At the DFT (PBE) level, copper indium fluoride (CuInF4) in Cmmm, #65 shows a unit-cell parameter a of 6.916 Å, a b of 7.545 Å, a unit-cell edge length c of 3.374 Å, a ρ of 4.798 g cm⁻³, an average nearest-neighbour interatomic distance of 2.145 Å and a mean interatomic distance between indium and its 6 nearest neighbouring atoms of 2.158 Å.
At the DFT (PBEsol) level, scandium indium nitride (Sc2InN3) in P-3m1, #164 shows a heat of formation of -1.33 eV atom⁻¹.